DFT results

* sample 2 of the junction between Si0.5Ge0.5 and amorphous Ni0.50(Si,Ge)0.50 with P in place of Ge (atomic layer 1, site 3, first coordination shell: 1 Ni, 1 Ge, 2 Si): r2SCAN (VASP, unrelaxed, k points: 2) segregation energy relative to the bulk -0.85 eV, ΔΦ_Bn -0.249 eV
* As hop along an interfacial Si(III)-O-Si(III) unit in Si(001)/SiO2 with interface roughness (across site 21, bridge angle 146°): r2SCAN (CP2K, relaxed, arrangements: 3, cutoff ry: 1400, spin orbit: False) formation energy with the atom's chemical potential taken in crystalline Si 4.20 eV
* 2-fold supercell of the Σ5(310) GB in Mo containing O at interstitial position 1: PET-MAD (a learned potential) E_seg per defect -1.98 eV, boundary energy γ 0.63 J m⁻², grain-boundary free volume 0.299 Å
* F migration in charge state -1 along Si³⁺-O-Si⁴⁺ at the Si(111)/SiO2 interface under -2.3% strain (model A, across site 22, Si-O-Si angle 141°): HSE06 (VASP, on a learned potential's structure) formation energy ΔE_f w.r.t. the atom in c-Si and a host carrying the same net charge -3.09 eV